DFT results

bare TiN(100), MoF6 adsorbed on a full inhibitor layer of acetic acid (bound by AcOH → C2H3O2* + ½ H2; 5.6 per nm²), 1.78 nm² cell by transition-state theory on rev-vdW-DF2//r2SCAN+rVV10 (remark: not checked against measurements; each molecule is taken to wait as the bound ion; its electronic state is in doubt; the adsorbed precursor is ionized, so this holds only at about one per cell; with estimated vibrations) → Arrhenius activation energy of molecular desorption (400 °C) 1.26 eV, log10 of the rate constant of molecular desorption in s⁻¹ (250 °C) 3.1, log10 of the rate constant of molecular desorption in s⁻¹ (400 °C) 5.9, log10 of the rate constant of molecular desorption in s⁻¹ (550 °C) 7.6
W(110) (clean surface), (diisopropylamino)silane adsorbed, supercell area of 1.13 nm² by transition-state theory on rev-vdW-DF2//r2SCAN+rVV10 (remark: this method missed its lab check on desorption) → Arrhenius activation energy of molecular desorption (250 °C) 3.14 eV, log10 of the rate constant of molecular desorption in s⁻¹ (150 °C) -18.4, log10 of the rate constant of molecular desorption in s⁻¹ (250 °C) -11.2, log10 of the rate constant of molecular desorption in s⁻¹ (350 °C) -6.4, log10 of the rate constant of molecular desorption in s⁻¹ (450 °C) -2.9
OH-terminated amorphous Al<sub>2</sub>O<sub>3</sub> (7.2 OH nm⁻²), MoO2Cl2 adsorbed on a full inhibitor layer of (diethylamino)trimethylsilane (bound by SiMe3(NEt2) + H* → SiC3H9* + C4H11N; 2.7 per nm²), less one molecule per cell,, supercell area of 1.11 nm² by transition-state theory on r2SCAN+rVV10 (remark: not checked against measurements; one patch of a glass that a learned potential made; the slab has a lower form; with estimated vibrations) → Arrhenius activation energy of molecular desorption (400 °C) 1.24 eV, log10 of the prefactor of molecular desorption in s⁻¹ (400 °C) 17.8, log10 of the rate constant of molecular desorption in s⁻¹ (250 °C) 5.8, log10 of the rate constant of molecular desorption in s⁻¹ (400 °C) 8.5, log10 of the rate constant of molecular desorption in s⁻¹ (550 °C) 10.2
Mo(110) (clean surface), trimethoxy(propyl)silane adsorbed, supercell area of 1.12 nm² by transition-state theory on optB88-vdW//r2SCAN+rVV10 (remark: not checked against measurements; the adsorbed molecule has a nearly broken bond) → Arrhenius activation energy of molecular desorption (250 °C) 1.73 eV, log10 of the rate constant of molecular desorption in s⁻¹ (150 °C) 0.9, log10 of the rate constant of molecular desorption in s⁻¹ (250 °C) 4.8, log10 of the rate constant of molecular desorption in s⁻¹ (350 °C) 7.5, log10 of the rate constant of molecular desorption in s⁻¹ (450 °C) 9.4
amorphous SiO2 with 4.1 OH per nm², pentakis(dimethylamido)tantalum adsorbed, 1.45 nm² cell by transition-state theory on ωB97M-V//r2SCAN+rVV10 (remark: not checked against measurements; one patch of a glass that a learned potential made; the slab has a lower form) → Arrhenius activation energy of molecular desorption (250 °C) 1.13 eV, log10 of the rate constant of molecular desorption in s⁻¹ (150 °C) 6.3, log10 of the rate constant of molecular desorption in s⁻¹ (250 °C) 8.9, log10 of the rate constant of molecular desorption in s⁻¹ (350 °C) 10.6, log10 of the rate constant of molecular desorption in s⁻¹ (450 °C) 11.8
a-Si<sub>3</sub>N<sub>4</sub> slab terminated by NH<sub>2</sub> (4.3 nm⁻²) and NH (4.3 nm⁻²), Mo(CO)6 adsorbed on a full inhibitor layer of benzotriazole (bound by benzotriazole + NH2* → C6H4N3* + NH3; 3.4 per nm²), less one molecule per cell,, supercell area of 1.16 nm² by transition-state theory on rev-vdW-DF2//r2SCAN+rVV10 (remark: not checked against measurements; one patch of a glass that a learned potential made; the slab has a lower form; with estimated vibrations) → Arrhenius activation energy of molecular desorption (250 °C) 0.42 eV, log10 of the rate constant of molecular desorption in s⁻¹ (150 °C) 11.3, log10 of the rate constant of molecular desorption in s⁻¹ (250 °C) 12.3, log10 of the rate constant of molecular desorption in s⁻¹ (350 °C) 13.0
OH-terminated amorphous HfO<sub>2</sub> (6.7 OH nm⁻²), bis(ethylcyclopentadienyl)ruthenium adsorbed on a full inhibitor layer of ethanol (bound by EtOH + OH* → C2H5O* + H2O; 5.9 per nm²), less one molecule per cell,, supercell area of 1.19 nm² by transition-state theory on HSE06-D3(BJ)//r2SCAN+rVV10 (remark: not checked against measurements; one patch of a glass that a learned potential made; with estimated vibrations) → Arrhenius activation energy of molecular desorption (250 °C) 0.86 eV, log10 of the rate constant of molecular desorption in s⁻¹ (150 °C) 7.9, log10 of the rate constant of molecular desorption in s⁻¹ (250 °C) 9.9, log10 of the rate constant of molecular desorption in s⁻¹ (350 °C) 11.2
Cu(111) (clean surface), (diisopropylamino)silane adsorbed, supercell area of 0.88 nm² by transition-state theory on optB88-vdW//r2SCAN+rVV10 (remark: not checked against measurements) → Arrhenius activation energy of molecular desorption (250 °C) 0.71 eV, log10 of the rate constant of molecular desorption in s⁻¹ (150 °C) 10.2, log10 of the rate constant of molecular desorption in s⁻¹ (250 °C) 11.9, log10 of the rate constant of molecular desorption in s⁻¹ (350 °C) 13.0
Ru(0001) (clean surface), (cyclopentadienyl)tris(dimethylamido)hafnium adsorbed on a full inhibitor layer of isopropanol (bound by iPrOH → C3H7O* + ½ H2; 3.8 per nm²), less one molecule per cell,, supercell area of 1.57 nm² by transition-state theory on rev-vdW-DF2//r2SCAN+rVV10 (remark: not checked against measurements; with estimated vibrations) → Arrhenius activation energy of molecular desorption (250 °C) 1.18 eV, log10 of the rate constant of molecular desorption in s⁻¹ (150 °C) 9.8, log10 of the rate constant of molecular desorption in s⁻¹ (250 °C) 12.5
AlN(0001) with 3/4 ML NH<sub>2</sub> and 1/4 ML NH<sub>3</sub> on the top-layer Al atoms, butylphosphonic acid adsorbed, supercell area of 1.00 nm² by transition-state theory on r2SCAN+rVV10 (remark: not checked against measurements; the polar slab has an unscreened field) → Arrhenius activation energy of molecular desorption (250 °C) 1.01 eV, log10 of the prefactor of molecular desorption in s⁻¹ (250 °C) 20.0, log10 of the rate constant of molecular desorption in s⁻¹ (150 °C) 8.0, log10 of the rate constant of molecular desorption in s⁻¹ (250 °C) 10.3, log10 of the rate constant of molecular desorption in s⁻¹ (350 °C) 11.8, log10 of the rate constant of molecular desorption in s⁻¹ (450 °C) 12.9
hydroxylated m-ZrO<sub>2</sub>(-111) surface (4.5 bridging OH/nm²), bis(tert-butylimido)bis(dimethylamido)molybdenum adsorbed, supercell area of 1.33 nm² by transition-state theory on rev-vdW-DF2//r2SCAN+rVV10 (remark: not checked against measurements; includes a rearrangement of the surface) → Arrhenius activation energy of molecular desorption (250 °C) 1.53 eV, log10 of the rate constant of molecular desorption in s⁻¹ (150 °C) 6.3, log10 of the rate constant of molecular desorption in s⁻¹ (250 °C) 9.8, log10 of the rate constant of molecular desorption in s⁻¹ (350 °C) 12.1
OH-terminated amorphous TiO<sub>2</sub> (4.1 OH nm⁻²), dimethylbis(methylcyclopentadienyl)hafnium adsorbed, supercell area of 1.46 nm² by transition-state theory on r2SCAN+rVV10 (remark: not checked against measurements; one patch of a glass that a learned potential made) → Arrhenius activation energy of molecular desorption (250 °C) 1.09 eV, log10 of the prefactor of molecular desorption in s⁻¹ (250 °C) 18.2, log10 of the rate constant of molecular desorption in s⁻¹ (150 °C) 5.1, log10 of the rate constant of molecular desorption in s⁻¹ (250 °C) 7.6, log10 of the rate constant of molecular desorption in s⁻¹ (350 °C) 9.3, log10 of the rate constant of molecular desorption in s⁻¹ (450 °C) 10.5
Cu<sub>2</sub>O(100) model of the Cu native oxide, with 5.6 bridging OH sites per nm², RuO4 adsorbed, supercell area of 1.43 nm² by transition-state theory on r2SCAN+rVV10 (remark: not checked against measurements; an electron probably moves on adsorption) → Arrhenius activation energy of molecular desorption (250 °C) 2.25 eV, log10 of the prefactor of molecular desorption in s⁻¹ (250 °C) 16.0, log10 of the rate constant of molecular desorption in s⁻¹ (150 °C) -10.8, log10 of the rate constant of molecular desorption in s⁻¹ (250 °C) -5.7, log10 of the rate constant of molecular desorption in s⁻¹ (350 °C) -2.2, log10 of the rate constant of molecular desorption in s⁻¹ (450 °C) 0.3
Pt(111) (clean surface), MoO2Cl2 adsorbed on a full inhibitor layer of acetylacetone (enol) (bound by Hacac → C5H7O2* + ½ H2; 2.4 per nm²), less one molecule per cell,, supercell area of 1.67 nm² by transition-state theory on r2SCAN+rVV10 (remark: not checked against measurements; with estimated vibrations) → Arrhenius activation energy of molecular desorption (400 °C) 1.86 eV, log10 of the prefactor of molecular desorption in s⁻¹ (400 °C) 17.4, log10 of the rate constant of molecular desorption in s⁻¹ (250 °C) -0.5, log10 of the rate constant of molecular desorption in s⁻¹ (400 °C) 3.5, log10 of the rate constant of molecular desorption in s⁻¹ (550 °C) 6.0